r2SCAN meta-GGA predicts that one Ar atom captured by the W monovacancy in WN (space group Pm-3m, #221) (remark: not checked against measurements; the lowest interstitial has a host atom off its site, which may take a high barrier to reach; in the undisturbed crystal it would dissolve less, bind to vacancies much more strongly and perhaps move faster; the small cell strains the interstitial, raising its energy) has a log10 of the vacancy concentration per host atom required to trap 50% of the Ar at 100 °C of -78.3, a log10 of the vacancy concentration per host atom required to trap 50% of the Ar at 400 °C of -43.5 and a log10 of the vacancy concentration per host atom required to trap 50% of the Ar at 800 °C of -27.3.